{"compound": "a free-standing (101) film of 8 cation layers cut from polar orthorhombic (Pca21) HfO2", "system": "polar axis c, at +1.5% biaxial strain, bare", "method": "LDA on r²SCAN+rVV10 geometries", "remark": "not checked against measurements; includes the effect of the field from its faces' net charge; it may have no barrier to the lower form; only metastable", "surface excess energy per unit area, averaged over both sides and referenced to the equally strained crystal [J m-2]": 2.086, "energy relative to the unstrained bulk monoclinic (P21/c) phase [meV per cation]": 694.0}